Computed values

- In6WO12 [R-3], W vacancy: HSE06 transition level (+3/+4) above Ev 1.41 eV, transition level (+3/+4) below Ec 2.35 eV, transition level (+1/+3) above Ev 1.77 eV, transition level (+1/+3) below Ec 1.99 eV, double acceptor level (-2/-1) above Ev 2.31 eV, double acceptor level (-2/-1) below Ec 1.45 eV
- Ca2MnIr3Ge4 [P-4m2], neutral Ir vacancy, site 2g at 0 0.5 0.63, Ir-rich: r2SCAN defect formation energy 1.08 eV
- monoclinic CuGaTeS [No. 9], S vacancy defect: HSE06 (remark: further charges may be stable) transition level (0/+2) above Ev 0.13 eV, transition level (0/+2) below Ec 1.49 eV, transition level (-2/0) above Ev 1.08 eV, transition level (-2/0) below Ec 0.55 eV
- orthorhombic Ca₃SiO [No. 74], O vacancy defect, at the chemical potential limit most favorable to the defect: r2SCAN with HSE06 band edges (remark: further charges may be stable) formation energy ΔEf with the Fermi level at the center of the bandgap 0.82 eV
- triclinic SrZr(PO₄)₂ [No. 2], native O interstitial: r2SCAN with HSE06 band edges ZPL energy for electron capture by the -1 charge state 3.09 eV, reorganisation energy λ for electron capture by a centre of charge -1 1.93 eV, average phonon energy for electron capture in charge state -1 86 meV, classical nonradiative multiphonon (NMP) barrier for electron capture in charge state -1 0.18 eV, vertical emission energy for radiative electron capture by the -1 state 1.17 eV, spectral width of the emission at room temperature (e⁻ capture, initial q = -1) 0.99 eV
- Hf2ON2 [I4/mmm], (100) surface, ending in Hf2ON2 over Hf2ON2: r2SCAN surface energy γ 1.26 J/m^2
- trigonal SrGe₂(01-11) surface, Ge termination above Sr: r2SCAN outward relaxation of surface Ge atoms relative to the slab center 0.13 Å
- rhombohedral MnTi₄(PO₄)₆(0001) surface [No. 148], Ti termination above 3 O, from the bulk band edges: HSE06 VBM depth below vacuum 8.70 eV